| Crystal | Space group | Case | Theory | Remark | Result |
|---|---|---|---|---|---|
| AlCuCa (100) surface | I4/mmm, No. 139 | 8.6 Å thin film | HSE06 hybrid DFT | doubtful: it includes the strain energy of another functional's geometry | surface energy 0.97 J/m2 |
| GaIn6N7 | Imm2, No. 44 | neutral O interstitial defect, 28-atom cell, μi = μi(pure element) | SevenNet-0 (machine-learned potential) | - | formation energy 0.16 eV |
| Ir5RhAl6 | Cmmm | (010) surface, 19.0 Å film | r2SCAN meta-GGA | - | surface energy 1.93 J/m2 |
| AlRhY4 | F-43m, No. 216 | Tl replacing Al, on 1 of 4 sublattice sites | r2SCAN meta-GGA | - | lattice constant a 13.56 Å; mean distance from the doped site to its 12 nearest neighbours 3.309 Å; change in volume per atom 0.934 % |
| BiInO3 | Pna21 | - | HSEsol | - | calculated smallest direct gap 4.286 eV |
| LuCsTe2 (11-20) surface | P6_3/mmc, No. 194 | 11.0 Å thin film | r2SCAN meta-GGA | - | ionization energy 4.16 eV |
| NbCoNiAl | F-43m | neutral Al-on-Ni antisite, 32-atom cell | HSE06 hybrid DFT | - | density of states within about 0.4 eV of the Fermi level 0.353 states/eV per atom; spin polarisation near the Fermi level 0.24 %; net spin moment of the cell 15.42 μB; largest spin moment on one atom 1.761 μB |
| PdBa4SeI2 | P2/m, No. 10 | - | r2SCAN meta-GGA | - | lattice constant a 8.286 Å; lattice constant b 4.676 Å; lattice constant c 8.767 Å |
| Hf6GeAs2 | P31m | neutral Ge-on-As antisite, 27-atom cell, from the pure elements | WC | doubtful: it includes the strain energy of another functional's geometry | formation energy 0.23 eV |
| potassium manganese trichloride (KMnCl3) | P-1, No. 2 | neutral Mn vacancy defect, calculated in a cell of 30 atoms | DFT-LDA | - | net spin moment of the cell 3 μB; largest spin moment on one atom 4.498 μB |
| TiCuGa | P-62m | - | PET-OMat-S (machine-learned potential) | - | formation energy -0.27 eV/atom |
| BiLaO4 | P2_1/c, No. 14 | Ge replacing Bi, on 1 of 4 sublattice sites | DFT (PBEsol) | - | calculated widest gap near the Fermi level 1.432 eV; calculated gap between filled and empty levels 0.000 eV |
| MgAg3Ga3 | R-3 | - | r2SCAN+D3(BJ) | - | volume 18.6 Å³/atom |
| NbTa2C3 (001) surface | Cmcm, No. 63 | 4.4 Å thin film | DFT (PBEsol) | - | surface energy 1.95 J/m2 |
| Sn2Cu9Mg | R-3m, No. 166 | Zn replacing Cu (site 1 of 3), 11.1% Zn doping | optB88-vdW | - | density of states within about 0.4 eV of the Fermi level 0.305 states/eV per atom |
| GaIn2P2Sb (010) surface | Cm, No. 8 | 6.3 Å thin film | optB88-vdW | - | ionization energy 5.15 eV |
| Zr5Hf4Mg | P4/mmm, No. 123 | - | SOGGA | - | density of states within about 0.2 eV of the Fermi level 1.327 states/eV per atom |
| aurous chloride (AuCl) | I4_1/amd, No. 141 | Pb replacing Au, on 1 of 16 sublattice sites | vdW-DF-cx | - | net spin moment of the cell 0.926 μB; largest spin moment on one atom 0.432 μB |
| Al2Se3 | P3m1 | sheet, 2 layers | r2SCAN+D3(BJ) | doubtful: the smearing may have much effect on the result | electron affinity 6.80 eV |
| In6Al7 | R-3m | (10-11) surface, 14.3 Å film | DFT (PBEsol) | - | density of states within about 0.2 eV of the Fermi level 0.460 states/eV per atom |
| In5S7 | C2/m, No. 12 | neutral S vacancy defect (site 1 of 4), S-rich limit, 36-atom supercell | DFT (PBEsol) | - | formation energy 1.88 eV |
| SnSi7C2 | Cm | neutral Si vacancy (site 7 of 7), 30-atom cell, from the pure elements | HSE06 hybrid DFT | doubtful: it includes the strain energy of another functional's geometry | formation energy 2.61 eV |
| CuGaInO4 | Cm, No. 8 | - | DFT (PBEsol) | - | density of states within about 0.4 eV of the Fermi level 0.276 states/eV per atom; spin polarisation near the Fermi level -75.41 %; largest spin moment on one atom 0.614 μB |
| Cu7SrO12 | Im-3, No. 204 | N replacing O, on 1 of 24 sublattice sites | SevenNet-0 (machine-learned potential) | - | substitution energy 3.45 eV |